| compound | space group | system | functional | result |
|---|---|---|---|---|
| CdBr2 | - | 2D slab, lattice fixed to that of HgBr2 | r2SCAN | mean NN distance 2.627 Å; thickness between the outermost atoms 3.223 Å; avg. NN distance at the Cd site (4 neighbors) 2.627 Å |
| BiInAu3Ag | P-6m2 | lattice fixed to that of AgCu3InBi | PBE | mean NN distance 2.727 Å; mean first-shell distance at the Au site 2.938 Å |
| InKP2S7 | C2 | +3% biaxial (010) strain at constant perpendicular cell length | r2SCAN | mean NN distance 2.211 Å; d_min(P–first shell) 2.011 Å; longest P–neighbour distance in the first coordination sphere 2.170 Å |
| ScVAs3I3 | Pm | +2.4% biaxial strain in the (001) plane, other dimensions held | PBE+D3(BJ) | mean NN distance 2.638 Å; d_min(V–first shell) 2.597 Å; longest V–neighbour distance in the first coordination sphere 3.066 Å |
| MnSeTe | P2_1/c | +2.4% [001] uniaxial strain, lateral dimensions fixed | PBEsol | mean NN distance 2.479 Å; d_min(Te–first shell) 2.531 Å; longest Te–neighbour distance in the first coordination sphere 2.871 Å |
| WSeTe | - | 2D slab, under an in-plane biaxial strain of -2.4% | PBEsol | mean NN distance 2.577 Å; thickness between the outermost atoms 3.771 Å; d_min(Se–first shell) 2.512 Å; longest Se–neighbour distance in the first coordination sphere 2.525 Å |
| Al2Ti5C3 | R-3m | +3% biaxial (0001) strain at constant perpendicular cell length | r2SCAN | mean NN distance 2.296 Å; d_min(Ti–first shell) 2.106 Å; longest Ti–neighbour distance in the first coordination sphere 2.237 Å |
| W2InCuO8 | C2/c | strained +2.25% in shear between [001] and [010] | PBEsol | mean NN distance 1.899 Å; d_min(O–first shell) 1.816 Å; longest O–neighbour distance in the first coordination sphere 2.251 Å |
| Ni3Co3Fe2 | P-4m2 | strained +4.5% in shear between [110] and [001] | PBEsol | mean NN distance 2.407 Å; d_min(Co–first shell) 2.402 Å; longest Co–neighbour distance in the first coordination sphere 2.503 Å |
| NiPtCoMn | Pmm2 | +1% biaxial (100) strain at constant perpendicular cell length | PBEsol | mean NN distance 2.496 Å; d_min(Ni–first shell) 2.530 Å; longest Ni–neighbour distance in the first coordination sphere 2.689 Å |
| Ga6N3P2As | P3m1 | +2.4% biaxial (0001) strain at constant perpendicular cell length | r2SCAN | mean NN distance 2.110 Å; d_min(As–first shell) 2.359 Å; longest As–neighbour distance in the first coordination sphere 2.485 Å |
| Ge2SeTe | Cm | strained +3.6% in shear between [100] and [010] | r2SCAN | mean NN distance 2.653 Å; d_min(Se–first shell) 2.604 Å; longest Se–neighbour distance in the first coordination sphere 3.306 Å |
| alpha-Ga2O3 | - | -1.5% biaxial (11-20) strain at constant perpendicular cell length | PBE | mean NN distance 1.931 Å; d_min(Ga–first shell) 1.929 Å; longest Ga–neighbour distance in the first coordination sphere 2.098 Å |
| ZnCu2GeTe4 | I-4 | +1.6% biaxial (001) strain at constant perpendicular cell length | r2SCAN | mean NN distance 2.607 Å; d_min(Zn–first shell) 2.665 Å; longest Zn–neighbour distance in the first coordination sphere 2.665 Å |
| SnPbO2 | R3m | +3% biaxial (0001) strain at constant perpendicular cell length | PBE | mean NN distance 2.251 Å; d_min(Pb–first shell) 2.473 Å; longest Pb–neighbour distance in the first coordination sphere 2.473 Å |
| PtSnZr2Se8 | - | 2D slab, lattice fixed to that of Zr2SnPtS8 | PBE | mean NN distance 2.596 Å; thickness between the outermost atoms 3.374 Å; avg. NN distance at the Se site (3 neighbors) 2.658 Å |
| ReMoSe4 | - | 2D slab, under an in-plane biaxial strain of +2% | PBEsol | mean NN distance 2.506 Å; thickness between the outermost atoms 3.509 Å; d_min(Se–first shell) 2.485 Å; longest Se–neighbour distance in the first coordination sphere 2.590 Å |
| TaSTe | - | 2D slab, under an in-plane biaxial strain of +2% | PBE | mean NN distance 2.603 Å; thickness between the outermost atoms 3.272 Å; d_min(Ta–first shell) 2.491 Å; longest Ta–neighbour distance in the first coordination sphere 2.491 Å |
| CrWN2 | P3m1 | lattice fixed to that of WMoN2 | LDA | mean NN distance 1.963 Å; avg. NN distance at the Cr site (4 neighbors) 1.903 Å |
| InB3N2As2 | R3m | lattice fixed to that of GaB3N2As2 | PBEsol | mean NN distance 1.830 Å; avg. NN distance at the In site (4 neighbors) 2.057 Å |
| BaCaTi2O6 | Fm-3m | on the lattice of BaSrTi2O6 | PBE | mean NN distance 2.157 Å; avg. NN distance at the Ca site (12 neighbors) 2.818 Å |
| Cu5Lu | F-43m | +2% biaxial (001) strain at constant perpendicular cell length | PBEsol | mean NN distance 2.583 Å; d_min(Cu–first shell) 2.440 Å; longest Cu–neighbour distance in the first coordination sphere 3.024 Å |
| MnPd6O8 | Fm-3m | lattice fixed to that of Ni6MnO8 | PBE | mean NN distance 2.006 Å; avg. NN distance at the Pd site (6 neighbors) 2.105 Å |
| PbSn3S2Se2 | - | 2D slab, under an in-plane biaxial strain of +1.5% | PBEsol | mean NN distance 2.639 Å; thickness between the outermost atoms 2.834 Å; d_min(Pb–first shell) 2.650 Å; longest Pb–neighbour distance in the first coordination sphere 3.102 Å |